First-principles data

ferroelectric orthorhombic HfO₂, interstitial Ag, lowest-energy state along the hop path
functional: r²SCAN
remark: a rival form or path lies close; the supercell may bias an open shell's anisotropy; not checked against measurements
lowest principal value of the force dipole tensor at defect charge q = 0 (positive when it dilates the crystal): 17.1 eV
P2 (q = 0), elastic dipole tensor eigenvalue with P1 ≤ P2 ≤ P3 (positive for expansion): 24.8 eV
largest principal value of the elastic dipole tensor in charge state 0 (positive for lattice expansion): 32.6 eV

Si, Zn–Cu defect pair (Zn_Si–Cuᵢ), global-minimum configuration found for each charge state
functional: DD-r²SCAN
minimum eigenvalue of the elastic dipole tensor P(q = -1), electron chemical potential at the VBM (positive for a defect that expands the host): 3.0 eV
P2 (principal elastic dipole components ordered P1 ≤ P2 ≤ P3, positive = expansive), q = -1, EF = E_VBM: 3.0 eV
largest principal elastic dipole component, q = -1, Fermi level referenced to and set at the VBM (positive sign for lattice dilation): 5.7 eV

zinc-blende SiGe [F-43m], interstitial O next to interstitial O, an ordered alloy, in its lowest form at each charge
functional: DD-r²SCAN
remark: not checked against measurements
lowest principal value of the force dipole tensor at defect charge q = 0 (positive when it dilates the crystal): 5.1 eV
P2 (q = 0), elastic dipole tensor eigenvalue with P1 ≤ P2 ≤ P3 (positive for expansion): 11.0 eV
largest principal value of the elastic dipole tensor in charge state 0 (positive for lattice expansion): 17.3 eV

InGaZnO₄ [P2/m], In vacancy defect, chemically ordered cations, lowest-energy relaxed structure in each charge state
functional: r²SCAN
remark: not checked against measurements
minimum eigenvalue of the elastic dipole tensor P(q = -3), electron chemical potential at the VBM (positive for a defect that expands the host): -3.1 eV
P2 (principal elastic dipole components ordered P1 ≤ P2 ≤ P3, positive = expansive), q = -3, EF = E_VBM: 1.5 eV
largest principal elastic dipole component, q = -3, Fermi level referenced to and set at the VBM (positive sign for lattice dilation): 2.6 eV

alpha-Al₂O₃, F–F defect pair (F_O–F_O), global-minimum configuration found for each charge state
functional: r²SCAN
remark: the pair may not be bound; not checked against measurements
minimum eigenvalue of the elastic dipole tensor P(q = +2), electron chemical potential at the VBM (positive for a defect that expands the host): -0.7 eV
P2 (principal elastic dipole components ordered P1 ≤ P2 ≤ P3, positive = expansive), q = +2, EF = E_VBM: 2.2 eV
largest principal elastic dipole component, q = +2, Fermi level referenced to and set at the VBM (positive sign for lattice dilation): 18.0 eV

bixbyite In₂O₃, substitutional Mn impurity at the In site, global-minimum configuration found for each charge state
functional: HSE
remark: the supercell may bias an open shell's anisotropy; not checked against measurements
lowest principal value of the force dipole tensor at defect charge q = 0 (positive when it dilates the crystal): -10.1 eV
P2 (q = 0), elastic dipole tensor eigenvalue with P1 ≤ P2 ≤ P3 (positive for expansion): -6.0 eV
largest principal value of the elastic dipole tensor in charge state 0 (positive for lattice expansion): -2.6 eV

MnP-type NiSi [Pnma], substitutional Sc impurity at the Ni site
functional: r²SCAN
remark: not checked against measurements
lowest eigenvalue of the elastic dipole tensor (positive for lattice expansion): 14.5 eV
second-largest principal component of the elastic dipole tensor (positive if the defect expands the lattice): 15.4 eV
maximum eigenvalue of the elastic dipole tensor Pij (positive = expansive): 16.9 eV

HfZrO₄ [Pc], H–H defect pair (Hᵢ–Hᵢ), ordered alloy, ground-state structure in each charge state
functional: r²SCAN
remark: not checked against measurements
minimum eigenvalue of the elastic dipole tensor P(q = -2), electron chemical potential at the VBM (positive for a defect that expands the host): -2.6 eV
P2 (principal elastic dipole components ordered P1 ≤ P2 ≤ P3, positive = expansive), q = -2, EF = E_VBM: 10.2 eV
largest principal elastic dipole component, q = -2, Fermi level referenced to and set at the VBM (positive sign for lattice dilation): 18.1 eV

AlN, substitutional Ga impurity at the Al site, global-minimum configuration found for each charge state
functional: HSE
remark: not checked against measurements
lowest principal value of the force dipole tensor at defect charge q = 0 (positive when it dilates the crystal): 2.3 eV
P2 (q = 0), elastic dipole tensor eigenvalue with P1 ≤ P2 ≤ P3 (positive for expansion): 2.3 eV
largest principal value of the elastic dipole tensor in charge state 0 (positive for lattice expansion): 3.2 eV

anatase TiO2 [I41/amd], Al on Ti's site next to a vacancy of O, in its lowest form at each charge
functional: DD-r²SCAN
remark: the supercell may bias an open shell's anisotropy; not checked against measurements
minimum eigenvalue of the elastic dipole tensor P(q = +2), electron chemical potential at the VBM (positive for a defect that expands the host): 0.5 eV
P2 (principal elastic dipole components ordered P1 ≤ P2 ≤ P3, positive = expansive), q = +2, EF = E_VBM: 7.7 eV
largest principal elastic dipole component, q = +2, Fermi level referenced to and set at the VBM (positive sign for lattice dilation): 10.0 eV

monoclinic ZrO₂, O–O defect pair (Oᵢ–Oᵢ), global-minimum configuration found for each charge state
functional: DD-r²SCAN
remark: the supercell may bias an open shell's anisotropy; not checked against measurements
minimum eigenvalue of the elastic dipole tensor P(q = +1), electron chemical potential at the VBM (positive for a defect that expands the host): 6.0 eV
P2 (principal elastic dipole components ordered P1 ≤ P2 ≤ P3, positive = expansive), q = +1, EF = E_VBM: 13.7 eV
largest principal elastic dipole component, q = +1, Fermi level referenced to and set at the VBM (positive sign for lattice dilation): 15.6 eV

GaP, O–vacancy defect pair (O_P–Vac_Ga), global-minimum configuration found for each charge state
functional: r²SCAN
remark: not checked against measurements
lowest principal value of the force dipole tensor at defect charge q = 0 (positive when it dilates the crystal): -16.5 eV
P2 (q = 0), elastic dipole tensor eigenvalue with P1 ≤ P2 ≤ P3 (positive for expansion): -16.5 eV
largest principal value of the elastic dipole tensor in charge state 0 (positive for lattice expansion): -1.2 eV

4H-SiC, F–vacancy defect pair (F_C–Vac_C), global-minimum configuration found for each charge state
functional: DD-r²SCAN
remark: not checked against measurements
minimum eigenvalue of the elastic dipole tensor P(q = +1), electron chemical potential at the VBM (positive for a defect that expands the host): -17.9 eV
P2 (principal elastic dipole components ordered P1 ≤ P2 ≤ P3, positive = expansive), q = +1, EF = E_VBM: 7.4 eV
largest principal elastic dipole component, q = +1, Fermi level referenced to and set at the VBM (positive sign for lattice dilation): 24.0 eV

C [Fd3̄m], Al–H defect pair (Al_C–Hᵢ), global-minimum configuration found for each charge state
functional: r²SCAN
lowest principal value of the force dipole tensor at defect charge q = 0 (positive when it dilates the crystal): 24.8 eV
P2 (q = 0), elastic dipole tensor eigenvalue with P1 ≤ P2 ≤ P3 (positive for expansion): 39.3 eV
largest principal value of the elastic dipole tensor in charge state 0 (positive for lattice expansion): 41.0 eV

GaN, As–H defect pair (As_N–Hᵢ), global-minimum configuration found for each charge state
functional: r²SCAN
remark: not checked against measurements
minimum eigenvalue of the elastic dipole tensor P(q = -1), electron chemical potential at the VBM (positive for a defect that expands the host): 23.5 eV
P2 (principal elastic dipole components ordered P1 ≤ P2 ≤ P3, positive = expansive), q = -1, EF = E_VBM: 23.8 eV
largest principal elastic dipole component, q = -1, Fermi level referenced to and set at the VBM (positive sign for lattice dilation): 30.4 eV

β-Si₃N₄, interstitial Au, lowest-energy state along the hop path
functional: HSE
remark: not checked against measurements
minimum eigenvalue of the elastic dipole tensor P(q = -1), electron chemical potential at the VBM (positive for a defect that expands the host): 7.0 eV
P2 (principal elastic dipole components ordered P1 ≤ P2 ≤ P3, positive = expansive), q = -1, EF = E_VBM: 8.8 eV
largest principal elastic dipole component, q = -1, Fermi level referenced to and set at the VBM (positive sign for lattice dilation): 8.8 eV

hexagonal La₂O₃, Si–H defect pair (Si_La–Hᵢ), global-minimum configuration found for each charge state
functional: HSE
remark: not checked against measurements
lowest principal value of the force dipole tensor at defect charge q = 0 (positive when it dilates the crystal): -7.6 eV
P2 (q = 0), elastic dipole tensor eigenvalue with P1 ≤ P2 ≤ P3 (positive for expansion): -5.0 eV
largest principal value of the elastic dipole tensor in charge state 0 (positive for lattice expansion): 4.4 eV

BN [F-43m], Co on B's site, in its lowest form at each charge
functional: r²SCAN
remark: not checked against measurements
minimum eigenvalue of the elastic dipole tensor P(q = +1), electron chemical potential at the VBM (positive for a defect that expands the host): 15.3 eV
P2 (principal elastic dipole components ordered P1 ≤ P2 ≤ P3, positive = expansive), q = +1, EF = E_VBM: 15.5 eV
largest principal elastic dipole component, q = +1, Fermi level referenced to and set at the VBM (positive sign for lattice dilation): 25.9 eV

quartz (SiO₂) [P3₂21], interstitial F, global-minimum configuration found for each charge state
functional: r²SCAN
remark: not checked against measurements
minimum eigenvalue of the elastic dipole tensor P(q = -1), electron chemical potential at the VBM (positive for a defect that expands the host): -0.6 eV
P2 (principal elastic dipole components ordered P1 ≤ P2 ≤ P3, positive = expansive), q = -1, EF = E_VBM: 6.9 eV
largest principal elastic dipole component, q = -1, Fermi level referenced to and set at the VBM (positive sign for lattice dilation): 9.6 eV